Calculated properties

Crystal & Symmetry & System & Theory & Remark & Tensile surface stress averaged over directions [N/m] \\
\hline
BaPtGa₂ (010) & Cmcm, orthorhombic & Ba-terminated, with 2 Ga beneath & r2SCAN & - & 0.6 \\
Y₂Ni₂Sn (101) & Immm, orthorhombic & terminated by half a layer of Ni, with Y beneath & r2SCAN & - & 0.6 \\
Ca₅InAl₂ (101) & I4/mcm, tetragonal & terminated by half a layer of Ca, with Ca and Al beneath & r2SCAN & - & 0.4 \\
Zr₅Ge₃ (101̄0) & P6₃/mcm, hexagonal & Ge-terminated, with Zr beneath & r2SCAN & - & 3.0 \\
YZr₄N₄ (310) & I4/m, tetragonal & YZr₄N₄-terminated, with YZr₄N₄ beneath & r2SCAN & - & 3.3 \\
Nd4Ni3O8 & I4/mmm & (101) surface, ending in half a plane of O over Nd, O, Nd, O and NiO & r2SCAN+U & 4f levels left out & 1.6 \\
anti-ThCr2Si2-type La₂BiO₂ (103) & - & O-terminated, with La₂Bi beneath & r2SCAN & - & 1.0 \\
B2 LaMg (111) & Pm3̄m, cubic & terminated by half a layer of Mg, with La beneath & r2SCAN & - & 0.7 \\
SrHfV2O8 & C2/m & (001) surface, ending in half a plane of Sr over O & r2SCAN & - & -0.3 \\
antifluorite dirhodium phosphide (110) & - & Rh₂P-terminated, with Rh₂P beneath & r2SCAN & - & 2.6 \\
NiPt (101) & I4₁/amd, tetragonal & Ni-terminated, with Pt beneath & r2SCAN & - & 1.4 \\
CsScCl₃ (213̄0) & P6₃/mmc, hexagonal & terminated by half a layer of Cl, with Cl (out of CsCl), Cs (out of CsCl), half a layer of Cl and 2 Sc beneath & r2SCAN+rVV10 & - & -0.1 \\
Mg₂Pd₃Sn (0001) & P3̄m1, trigonal & terminated by half a layer of Sn, with Pd beneath & r2SCAN & - & 1.1 \\
AgNb₃O₈ (011) & Ibam, orthorhombic & O-terminated, with O and 2 O beneath & r2SCAN & - & 4.7 \\
copper thiochromite (111) & Fd3̄m, cubic & terminated by half a layer of Cr, with Cu beneath & r2SCAN & - & -0.4 \\
CuAgGa₄ (100) & P4/mmm, tetragonal & terminated by half a layer of AgGa₂, with CuGa₂ beneath & r2SCAN & - & 0.1 \\
bismuth-II (110) & - & Bi-terminated, with Bi beneath & r2SCAN+rVV10 & - & 0.1 \\
Ca3MgIn & Cmcm & (110) surface, ending in Ca over In, Ca and Mg & r2SCAN & - & 0.5 \\
HoZn2 & Imma & (101) surface, ending in 2 Zn over Ho & r2SCAN & - & 0.9 \\
Fe3Ni & R-3m & (10-11) surface, ending in half a plane of FeNi over 2 Fe & r2SCAN & - & 1.9 \\
La₆P₂Te₃S (112̄) & C2/m, monoclinic & terminated by 3 La, with P₂Te₃S beneath & r2SCAN+rVV10 & - & 1.0 \\
Sn₂WO₅ (110) & P2₁/c, monoclinic & SnO-terminated, with O, half a layer of Sn₂O₂ and SnWO beneath & r2SCAN+rVV10 & - & 0.4 \\
Ba3Ge2N2 & P21/m & (100) surface, ending in Ge over Ba & r2SCAN+rVV10 & - & 0.0 \\
CaSn3 & Pm-3m & (110) surface, ending in half a plane of Sn over CaSn & r2SCAN & - & 0.4 \\
BaMg₂Si₂ (101) & I4/mmm, tetragonal & terminated by half a layer of Ba, with Mg beneath & r2SCAN & - & 0.6 \\
SrRh2Ga2 & Fddd & (111) surface, ending in Sr over Ga & r2SCAN & - & 0.7 \\
ordered ZnTe₀.₅Se₀.₅ (001) & I4̄2d, tetragonal & terminated by half a layer of Zn, with TeSe beneath & r2SCAN+rVV10 & - & 0.0 \\
NbCo₂B (010) & P2₁/c, monoclinic & terminated by 2 Co, with NbB beneath & r2SCAN & - & 3.7 \\
Ba₄SrCa₄ (101) & I4/mmm, tetragonal & terminated by 2 Ca, with Ba beneath & r2SCAN & - & 0.1 \\
NbSiP (101) & P4/nmm, tetragonal & P-terminated, with Si beneath & r2SCAN & - & 1.6 \\
T-Mg₃Mn₂Al₁₈ (110) & - & terminated by half a layer of MgMn, with 2 Al beneath & r2SCAN & - & 2.0 \\
Cr₃GaC (110) & Pm3̄m, cubic & terminated by half a layer of Cr, with CrGaC beneath & r2SCAN & - & 0.1 \\